When O interstitial near the amorphous HfO2/amorphous In3GaZn2O8 interface (a-HfO2, 1.4 Å from interface 2, neighbours 2 Hf + 1 O at q = 0, 2 Hf + 1 Zn at q = -2) is calculated with HSE (remark: one site in one model; shallow levels aren't counted; the defect moves or rebonds away from this site), the stable charge with the Fermi level at the VBM of amorphous In3GaZn2O8 is 0.00 e and the stable charge with the Fermi level at the CBM of amorphous In3GaZn2O8 is -2 e.